Calculated properties

| compound | symmetry | case | functional | remark | result |
|---|---|---|---|---|---|
| reaction MoO2Br2(g) + CH3OH(g) → Mo(s) + HCHO(g) + O2(g) + 2 HBr(g) | - | - | r2SCAN+rVV10//rev-vdW-DF2 | this method missed its lab check, putting depositions too far uphill | electronic energy of reaction 6.76 eV; Gibbs reaction energy at 200 °C, all gases at 1 bar each 5.22 eV; Gibbs reaction energy at 300 °C, all gases at 1 bar each 4.96 eV; Gibbs reaction energy at 400 °C, all gases at 1 bar each 4.70 eV |
| cleavage of hydrogen from surface-bound CH₂CH, with CH₂C and H both staying adsorbed, on Al₃Ta(110) terminated by aluminum | - | - | optB88-vdW//rev-vdW-DF2 | not checked against measurements | reaction energy E_rxn, non-interacting separate adsorbates 0.37 eV |
| amorphous In-Ga-O with In:Ga = 1:1 | - | In atom (bonded to 6 O; 3.53 Å from the defect) (the higher in shift of 2 such) at interstitial H (charge -1; as H on metal; nearest metals Ga at 1.6 Å, In at 1.8 Å, Ga at 3.3 Å, In at 3.3 Å and In at 3.5 Å) | DFT (r2SCAN) | not checked against measurements; a learned potential made the glass; usually not the lowest form at this charge; includes a lasting rearrangement of the glass; without the cell's charged background, about 0.2 eV higher per unit of positive charge; with the core hole its sign may differ | initial-state ΔBE(In 1s) vs. the In mean in the defect-free film -0.12 eV; initial-state ΔBE(In 1s) vs. the same atom without the defect -0.01 eV |
| silanol-terminated SiO₂ (α-cristobalite, (101) face) with 4.9 single ≡Si–OH sites per nm² | - | Ti atom (in C3H11HfO6Ti; bonded to 4 O) of the adsorbed product of the step Hf-O-H* + Ti(OMe)4 → Hf-O-Ti(OMe)3* + MeOH (earlier: HfCl4 binds at O-H and loses Cl as HCl, then H2O replaces the grafted group's Cl with OH, releasing HCl (three times)), coverage 0.61 per nm² | r2SCAN ΔSCF on r2SCAN+rVV10 geometries | its lab check passed, but had no case like this; its calibration, in a metal, may not carry over; the product may have lower forms; less sure for a transition metal in a compound | Ti 2p3/2 XPS peak position on a binding-energy scale zeroed at the adsorbate-free surface's vacuum level and calibrated with one measured line 463.37 eV |
| baddeleyite-type HfO₂ | - | technetium at the hafnium position, net spin 3 μB at charge 0 and 2 μB at charge -1 | DFT (r2SCAN) | such energies were too low in their lab check | vertical emission energy for radiative capture of an electron by the defect in charge state 0 0.49 eV; E_abs for electron photoemission to the conduction band from q = -1 (vertical) 2.04 eV |
| bare W(110) surface | - | reaction Hf(MeCp)2Me2 → C14H19Hf* + H* (by C-H scission; Hf(MeCp)2Me2 = dimethylbis(methylcyclopentadienyl)hafnium) at a full inhibitor layer of aniline (bound by aniline → C6H6N* + ½ H2; 2.0 per nm²), 1.48 nm² cell | optB88-vdW//r2SCAN+rVV10 | not checked against measurements | E(adsorbed products) − E(separated reactants) -1.19 eV |
| amorphous InGaZnO₄ quenched at 3 K/ps | - | Ga atom (neighbours O at 1.85, 1.87 and 1.87 Å; nearest metal Ga at 3.15 Å; 1.87 Å from the defect) with the most spin in its sphere at an O vacancy (charge +1; the missing O was bonded to 1 In, 1 Ga and 1 Zn; nearest metals Ga at 1.9 Å, In at 2.1 Å, Zn at 2.2 Å, Ga at 3.6 Å and Ga at 3.7 Å) | HSE06 on r2SCAN geometries | not checked against measurements; a learned potential made the glass; this method's Ga and In couplings were 30 to 70% too small in two measured radicals; the isotropic part lacks core polarization; this form is never the stable one in HSE06 | Fermi contact term of the ⁶⁹Ga nucleus 2504 MHz; principal ⁶⁹Ga hyperfine coupling constant of smallest magnitude 2431 MHz; ⁶⁹Ga hyperfine principal value (intermediate in magnitude) 2432 MHz; principal value of A(⁶⁹Ga) with the largest magnitude 2649 MHz |
| Ti-Pt compound TiPt₈ | #139 | (110) top surface, current in that plane and perpendicular to [001], single crystal with fully diffuse surfaces | r2SCAN + a Boltzmann size-effect model | not checked against measurements; its bulk resistivity comes from a calculation that missed its lab check | ρ(295 K) of a square wire, w = h = 5 nm 31.0 uOhm cm; ρ(295 K) of a square wire, w = h = 10 nm 21.9 uOhm cm; ρ(295 K) of a square wire, w = h = 20 nm 17.2 uOhm cm |
| gaseous VMe3 | - | name: trimethylvanadium | ωB97M-V//ωB97X-D3(BJ) | - | energy of the rearranged cation relative to the cation at the neutral geometry -1.74 eV; anion energy change on optimisation from the neutral molecule's geometry -0.29 eV |
| cobalt silicide (CoSi₂) | #225 | random distribution of interstitial oxygen, 5.8 per 100 lattice sites | DFT-PBEsol | not fully relaxed | smallest nearest-neighbour separation between oxygen atoms 2.53 angstrom; minimum interatomic distance r_min for O-Co pairs 1.80 angstrom; minimum interatomic distance r_min for O-Si pairs 1.66 angstrom; smallest nearest-neighbour separation between cobalt atoms 3.51 angstrom; minimum interatomic distance r_min for Co-Si pairs 2.13 angstrom; smallest nearest-neighbour separation between silicon atoms 2.33 angstrom |
| In-Ga-Zn oxide (amorphous, 5:1:3 metal atomic ratio) | - | In atom (neighbours O at 2.15, 2.25, 2.31, 2.38 and 2.43 Å; H at 1.85 Å; nearest metal Zn at 2.90 Å; 1.74 Å from the defect) at an O vacancy holding one H (charge -1; as H on metal; the missing O was bonded to 3 In and 1 Zn; nearest metals In at 1.7 Å, Zn at 2.1 Å, In at 2.5 Å, In at 2.6 Å and In at 3.4 Å) | r2SCAN ΔSCF | not checked against measurements; a learned potential made the glass; it may ionize in a larger cell; metals trap two of the electrons, and in HSE06 such forms are almost never as stable as charge +1; without the cell's charged background, about 0.2 eV higher per unit of positive charge | In 3d core-level shift (CLS) from the mean In binding energy in the pristine film 0.06 eV |
| glassy Si₂N₂O | - | one He atom, at one cell's lowest site, centred 2.58 Å from the nearest atom of the undisturbed glass, closest contact He to O 2.60 Å, at rest | r2SCAN+rVV10 | a learned potential made the glass | He Bader charge -0.02 e; largest single-atom displacement of the glass network 0.03 angstrom; deformation energy of the glass 0.00 eV |
| wurtzite AlN | - | (0001) film at -1% biaxial strain | r2SCAN+rVV10 | - | average Bader charge of Al 2.50 e; average Bader charge of N -2.50 e |
| breakdown of RuO(CH₃)F₃ already adsorbed on ruthenium (0001) into RuOF₃* and CH₃* | - | - | harmonic transition-state theory on RPBE//rev-vdW-DF2 | further bonds break past the saddle | decadic logarithm of the forward rate coefficient in s⁻¹ at 200 °C 8.2; decadic logarithm of the forward rate coefficient in s⁻¹ at 300 °C 9.2; decadic logarithm of the forward rate coefficient in s⁻¹ at 400 °C 9.9; log10 kb (s⁻¹ per site, unit coverages) at 300 °C 3.6 |
| an O vacancy in a stack of amorphous SiO2 between Ru(0001) electrodes with 1.1 more O per nm² | - | 3.8 Å from the electrode's outer plane at interface 1, in the amorphous SiO2, at a site bonded to 2 Si, 10.5×10¹³ per cm² | LAK | one site in one model; only its sign was checked against measurements | change in electron barrier height, ΔΦB,n (positive = higher EWF) 0.04 eV |
| step in which adsorbed CH₂CHCCH and adsorbed O react to give adsorbed CHCHCCH and adsorbed OH on Rh(211) | - | - | rev-vdW-DF2 | not checked against measurements | reaction energy E_rxn, non-interacting separate adsorbates -0.15 eV |